DFT-HSE06 run on barium tungsten oxide-II finished: calculated direct gap Eg^dir = 5.26 eV
r2SCANh run on Ca8In2O11 (Cmcm) finished: calculated direct gap Eg^dir = 4.14 eV, ρ_calc = 4.30 g/cm³, signed distance to the hull of all other phases (positive above) = 32 meV atom⁻¹
DFT-HSE06 run on Sr4LaBiSe4 (I4/m) finished: calculated direct gap Eg^dir = 1.27 eV, calculated band gap with SOC = 0.97 eV
DFT-HSE06 run on Pm2SeO6 (P2_1/c) (remark: 4f levels left out) finished: calculated direct gap Eg^dir = 5.04 eV, calculated band gap with SOC = 4.82 eV